the reaction cyclo[CCCHCHCH]* → CHCHCCCH* on Co/Si-terminated CoSi(100) precovered with 16.2 Si per nm² (surface cell area 1.17 nm²) was studied in optB88-vdW//rev-vdW-DF2 (remark: the same calculation in rev-vdW-DF2 missed its lab check on clean surfaces' barriers; the surface itself rearranges; the layer rearranges into a lower form than its reference; an adsorbed state may be short-lived; the barrier may be far too high, as the path may not begin at the reactant's lowest pose; the layer is metastable), where its reverse activation barrier from the adsorbed product equals 1.20 eV.